First-principles data

Calculations on splitting of chemisorbed AlH2Cl into adsorbed AlHCl and a hydrogen adatom on Al-terminated RuAl(100) with r2SCAN+rVV10//rev-vdW-DF2 (remark: this method puts whole depositions too far uphill) yield a reaction energy with each species adsorbed separately of 0.92 eV. Calculations on the NH3-assisted Zr-O hydrolysis step in aqueous etching of ZrO2 (modeled by the Zr(OH)3-OZr(OH)3 cluster) (3 further explicit waters, etchant at 1 mol/L, hydrolysis) with ωB97M-V/C-PCM//B3LYP-D4 (remark: this method missed its lab check; rough, as its top isn't a saddle; the metal has fewer neighbors than in many solids, so may react far more easily than its film; the metal may hold too few waters; ωB97M-V's barriers on metals are below measured ones; forms with a further bridge, which can be much lower, were left out) yield a Gibbs free energy barrier at 25 °C (largest rise from the reactants or any preceding minimum) of 77.3 kJ mol⁻¹ and a log₁₀(k_TST/s⁻¹) per bond (25 °C, [etchant] = 1 M) of -0.7. Calculations on gas-phase Ge(SiCl3)Cl3 fragmentation yielding GeCl3 and SiCl3 with r2SCAN-D4//ωB97X-D3(BJ) (remark: not checked against measurements) yield a dissociation energy at 0 K of 2.67 eV. Calculations on an O atom (bonded to 3 In and 1 Zn; 3.97 Å from the defect) at interstitial H (charge +1; as a hydroxyl; nearest metals Zn at 2.4 Å, Zn at 2.5 Å, In at 2.8 Å, Ga at 3.0 Å and In at 3.1 Å) in amorphous oxide with a metal composition of In:Ga:Zn = 2:1:2 with HSE06 on r2SCAN geometries (remark: such values missed their lab check; a learned potential made the glass) yield a ¹⁷O quadrupolar coupling constant C_Q of -1.60 MHz.